Computed values

Crystal  Case  Method  Remark  Result
NH adsorbed on NiAl(110) exposing both Al and Ni atoms  -  RPBE//rev-vdW-DF2  the same calculation in rev-vdW-DF2 missed its lab check  formation energy (against NH3(g) and H2(g)) 0.18 eV
Ru-site vacancy in a-Ru80P20  mean over sites  PBEsol on r2SCAN geometries  not checked against measurements; a learned potential made the glass; sites were chosen for an easy hop of the host's atom  formation energy (against bulk Ru) 1.68 eV
F at an interstitial site in amorphous Ga-Zn oxide (Ga:Zn = 2:1 at. ratio)  at a site where it rests at charge -1 as a fluoride ion, with F bonded to Zn at 2.04 Å, Zn at 2.09 Å, Zn at 2.27 Å, Zn at 2.39 Å, Fermi level at the conduction band minimum, against ½F2  DD-PBE0  a learned potential made the glass; not checked against measurements; one site in one model  formation energy (charge -1) -4.38 eV
Mo(PF3) bound to the (001) face of β-Mo2N terminated by both molybdenum and nitrogen  -  RPBE//rev-vdW-DF2  the same calculation in rev-vdW-DF2 missed its lab check  formation energy (against Mo(s), HF(g), PH3(g) and H2(g)) 0.11 eV
CH adsorbate on Pt(111)  -  rev-vdW-DF2  this method missed its lab check  formation energy (against CH4(g) and H2(g)) 0.58 eV
MoF adsorbate on the Si termination of hexagonal MoSi2(10-11)  -  rev-vdW-DF2  this method missed its lab check  formation energy (against Mo(s), HF(g) and H2(g)) -0.80 eV
CH2C(CH2)NC(CH3)NC(CH2)CH2 adsorbed on Ni-terminated δ-Ni2Si(100) (axes b < a < c)  -  r2SCAN+rVV10//rev-vdW-DF2  the same calculation in rev-vdW-DF2 missed its lab check  formation energy (against CH4(g), NH3(g) and H2(g)) 8.26 eV
N_O in amorphous In-Ga-Zn-O (In:Ga:Zn = 2:2:1)  at an O site originally bonded to Ga at 1.83 Å, Zn at 1.99 Å, In at 2.18 Å, Fermi level at the conduction band minimum, against ½N2 and ½O2  DFT-HSE06  a learned potential made the glass; not checked against measurements, and a related check on crystals missed; a single hole may be bound too weakly; one site in one model  formation energy (charge 0) 4.82 eV
water molecule taken up intact or as two OH groups by amorphous InGaZnO4 formed by cooling at 3 kelvin per picosecond  mean over sites beside voids, Fermi level at the conduction band minimum, against water vapour  HSE06 (relaxed in HSE06)  a learned potential made the glass; not checked against measurements, and a related check on crystals missed; without dispersion  formation energy (charge 0, as two hydroxyls) -0.87 eV; formation energy (charge 0, as a whole molecule) -0.25 eV
IrO(acac) surface species on the (111) facet of Ir  acac: acetylacetonate  RPBE//rev-vdW-DF2  the same calculation in rev-vdW-DF2 missed its lab check  formation energy (against Ir(s), CH4(g), H2O(g) and H2(g)) 8.10 eV
CH3C(CH)CH3 adsorbed on Ru(10-15)  -  r2SCAN+rVV10//rev-vdW-DF2  the same calculation in rev-vdW-DF2 missed its lab check  formation energy (against CH4(g) and H2(g)) 2.23 eV
SiHN(C(CH3)(NCH3))(CH3)* on NiSi(111) (Ni/Si termination)  -  r2SCAN+rVV10//rev-vdW-DF2  the same calculation in rev-vdW-DF2 missed its lab check; the surface itself rearranges  formation energy (against CH4(g), NH3(g), SiH4(g) and H2(g)) 2.36 eV